## zircon-type ScAsO₄ (space group I4₁/amd), Si incorporated on the As sublattice
r2SCAN with HSE06 band edges results
remark: further charges may be stable
PL band width W(300 K) for electron capture by the 0 state: 0.71 eV

## cristobalite-like GeSe₂ (space group I-42d), As incorporated on the Ge sublattice
DD-RSH-CAM results
(+/0) thermodynamic transition level above the valence band edge: 1.55 eV
(+/0) thermodynamic transition level below the conduction band edge: 1.45 eV
(0/-) thermodynamic transition level above the valence band edge: 1.62 eV
(0/-) thermodynamic transition level below the conduction band edge: 1.37 eV

## GdCu₂ (space group Imma)
r2SCAN results
cell volume per atom: 17.9 Å3/atom

## (100)-oriented BiCuSF₂ surface (space group Cmcm), top layer BiCuSF₂, then BiCuSF₂
r2SCAN results
calculated band gap at the surface: 1.60 eV

## (021)-oriented CsSmMnSe₃ surface (space group Cmcm), top layer a half-occupied layer of Sm, then Se, from the bulk band edges
HSE06 results
remark: 4f levels left out
ionisation energy: 4.54 eV

## (001)-oriented BaAl₄O₇ surface (space group C2/c), top layer O, then O and Al₂O
r2SCAN results
energy of the lowest unoccupied surface state below the CBM: 0.35 eV
directionally averaged tensile surface stress: 1.2 N/m

## (110)-oriented Mg₃V₂Al₁₈ surface (space group Fd-3m), top layer 1.5 Al (out of 5 Al), then a half-occupied layer of MgV, 2 Al, 3.5 Al (out of 5 Al) and Mg₂VAl₄
r2SCAN results
surface energy per unit area: 1.36 J/m^2

## Sr3Ga4 (space group Immm), (001) surface, ending in Sr over Ga
r2SCAN results
surface energy per unit area: 0.40 J/m^2

## Ca3Al2N4 (space group C2/c), Al vacancy, in the growth that favours it most
r2SCAN with HSE06 band edges results
energy of defect formation with the Fermi level at the gap centre: 2.60 eV

## (001)-oriented Tb₂FeGa₈ surface (space group P4/mmm), top layer TbGa, then 2 Ga and TbGa
r2SCAN results
E_vac − EF: 3.02 eV

## YPSe₂S₂ (space group P-1)
r2SCAN+rVV10 results
E_exf: 14.4 meV/Å^2
E_exfoliation: 52 meV atom⁻¹
single-layer ionisation potential: 6.43 eV
electron affinity of the monolayer: 4.34 eV

## (100)-oriented Cu₇Ge surface (space group Fm-3m), top layer 4 Cu, then Cu₃Ge
r2SCAN results
E_vac − EF: 4.53 eV

## (011)-oriented Na₂Cr₂O₇ surface (space group P-1), top layer a half-occupied layer of O, then O, Cr, a half-occupied layer of O and Na₂CrO₃, from the bulk band edges
r2SCAN results
ionisation energy: 8.18 eV

## AgScP₂S₆ (space group P-31c), neutral missing S atom, S-rich conditions
r2SCAN+rVV10 results
energy of formation: 1.61 eV

## (0001)-oriented SrGa₂Sb₂O₇ surface (space group R32), top layer a half-occupied layer of O, then Sb, from the bulk band edges
r2SCAN results
CBM depth below vacuum: 3.04 eV

## (011)-oriented CaLaIr₂Ga surface (space group Imm2), top layer Ga, then Ir and Ca
r2SCAN results
E_vac − EF: 3.88 eV

## BaGeSi3O9 (space group P-6c2), N on O's site, site 6k at 0.41 0.26 0.25
r2SCAN with HSE06 band edges results
(0/-) thermodynamic transition level above the valence band edge: 2.37 eV
(0/-) thermodynamic transition level below the conduction band edge: 3.63 eV

## (010)-oriented Sr₄Cu₃Mn₂O₄S₄ surface (space group Ibam), top layer a half-occupied layer of Cu₂O₂, then Sr₂MnS₂, CuO₂, Sr₂MnS₂, Cu₂O₂ and Sr₂MnS₂
r2SCAN results
surface energy per unit area: 0.90 J/m^2

## Al2MoO6 (space group P42/mnm), interstitial O, in the growth that favours it most
r2SCAN with HSE06 band edges results
remark: further charges may be stable
charge-state 0 formation energy (EF at the VB maximum): 3.84 eV

## (11-21)-oriented ScPtIn surface (space group P-62m), top layer 2 Pt, then 2 Sc
r2SCAN results
E_vac − EF: 3.98 eV

## AlVO₄ (space group P-1), N incorporated on the O sublattice, Wyck. 2i, x/a = 0.16, y/b = 0.37, z/c = 0.67
HSE06 results
(0/-) thermodynamic transition level above the valence band edge: 2.30 eV
(0/-) thermodynamic transition level below the conduction band edge: 2.42 eV

## SnB4O7 (space group Pmn21), (100) surface, ending in half a plane of SnO over B, from the bulk band edges
HSE06 results
CBM depth below vacuum: 1.24 eV

## (100)-oriented Na₂LiBe₂F₇ surface (space group P-42₁m), top layer F, then BeF, from the bulk band edges
HSE06 results
ionisation energy: 10.00 eV

## BiRhSe (space group P2₁3), N incorporated on the Se sublattice
r2SCAN with HSE06 band edges results
number of unpaired electrons in the +1 charge state: 0.00
number of unpaired electrons in the 0 charge state: 1
number of unpaired electrons in the -1 charge state: 0.00